Calculated properties

Within PET-OMAD-S (machine-learned potential), HfAuAg in P4/nmm, #129 (remark: without LO-TO splitting) is found to have a top optical phonon of 156 cm⁻¹.

Within r2SCAN meta-GGA, LiCu2AgCl4 in I-4 is found to have a hole mass (harmonic mean over directions) of 2.485 m_e, a median energy of the optical transitions of 8.707 eV and an energy of mixing from LiAg3Cl4 and LiCu3Cl4 in the I-42m structure of 3.666 meV/atom.

The (11-20) surface of La2GaAl2Ge in P-6m2 (8.6 Å film) was studied in r²SCAN+SOC, where its work function equals 3.84 eV.

Neutral Sb_S (6-fold site) in InSbSTe2 in P1, #1 (30 atoms/cell) was studied in HSE06+D3(BJ), where its calculated widest gap near the Fermi level equals 0.332 eV and its calculated gap between filled and empty levels equals 0.000 eV.